Crystal & Case & Functional & Remark & Segregation energy relative to a substitutional site in bulk W (negative = favorable segregation) [eV] \\
\hline
titanium at the Σ5 (210)[001] symmetric tilt grain boundary in bcc tungsten & solute swapped for a W atom 1.6 Å from the plane of the boundary, one per 0.90 nm² of boundary area & DFT-r2SCAN & this method missed its lab check & -0.09 \\